First-principles data

Task: estimate the HSE06 result for Be on Al's site next to a vacancy of N in wurtzite AlN in P63mc (charge +1, spin 1/2, about Cs symmetry, nucleus: Al with 3 N at 1.82 to 1.83 Å, 3.45 Å from the atom with the most spin).
Answer: e²qQ/h of ²⁷Al 27.4 MHz, electric field gradient asymmetry parameter 0.04, Voronoi spin population of the atom 0.146 electrons, PAW-sphere s spin population of the atom 0.001 electrons, net p-electron spin within the atom's projector augmented-wave sphere 0.015 electrons and integrated d spin density inside the atomic PAW sphere 0.006 electrons

Task: estimate the r2SCAN on HSE06 geometries result for Cl on O's site next to Si on Al's site in alpha-Al2O3 in R-3c (charge -1, spin 1/2, about C1 symmetry, nucleus: Al with 5 O at 1.80 to 1.99 Å and 1 Cl at 2.13 Å, 4.49 Å from the atom with the most spin).
Answer: e²qQ/h of ²⁷Al -4.72 MHz and Voronoi spin population of the atom 0.010 electrons